Computed values

Formula, Case, Functional, Remark, Result
wurtzite CoO(0001) with 5.7 bridging OH per nm² (a model of cobalt's native oxide), "reaction C3H9Si* + H2O → C3H10OSi + H* at a full inhibitor layer of (dimethylamino)trimethylsilane (bound by SiMe3(NMe2) + H* → SiC3H9* + C2H7N; 2.8 per nm²), 1.40 nm² cell", r2SCAN+rVV10, the saddle covers only part of the step, Si–O separation at the saddle point for the bond that forms 2.29 Å; H–O separation at the saddle point for the bond that forms 1.00 Å; dTS(O–H) of the bond cleaved in the reaction 1.65 Å; dTS(Si–O) of the bond cleaved in the reaction 1.73 Å; lower bound on the imaginary frequency of the transition state 168 cm-1
a-HfO₂ with an OH site density of 6.7 sites/nm², "reaction Si2H6 → SiH3* + SiH3*, A = 1.19 nm² per cell", r2SCAN+rVV10, one patch of a glass that a learned potential made; other bonds change too, "Si–O separation at the saddle point for the bond that forms 1.74 Å; Si–Hf separation at the saddle point for the bond that forms 3.20 Å; Si-Si separation in the transition state, bond broken in the reaction 2.55 Å; lower bound on the imaginary frequency of the transition state 220 cm-1"
a-SiO₂ with an OH site density of 4.1 sites/nm², "reaction C8H11O2Si* + H2O → C8H12O3Si + H* at a full inhibitor layer of trimethoxy(phenyl)silane (bound by SiPh(OMe)3 + H* → SiC8H11O2* + CH4O; 2.1 per nm²), A = 1.45 nm² per cell", r2SCAN+rVV10, one patch of a glass that a learned potential made; the slab has a lower form, Si–O separation at the saddle point for the bond that forms 1.77 Å; H–O separation at the saddle point for the bond that forms 1.36 Å; dTS(O–H) of the bond cleaved in the reaction 1.09 Å; dTS(Si–O) of the bond cleaved in the reaction 2.12 Å; lower bound on the imaginary frequency of the transition state 477 cm-1; ZPE correction to ETS (reference: separated reactants) 0.03 eV
4H-SiC(0001) with 1 ML of H (one atop each surface Si), "reaction Si-H* + Hf(MeCp)2Me(OMe) → Si-OMe* + HfH(MeCp)2Me (Hf(MeCp)2Me(OMe) = methoxo(methyl)bis(methylcyclopentadienyl)hafnium), A = 0.98 nm² per cell", r2SCAN+rVV10, on the hexagonally stacked one of this polytype's two terraces, Si–O separation at the saddle point for the bond that forms 2.01 Å; Hf–H separation at the saddle point for the bond that forms 2.52 Å; dTS(Si–H) of the bond cleaved in the reaction 1.62 Å; lower bound on the imaginary frequency of the transition state 29 cm-1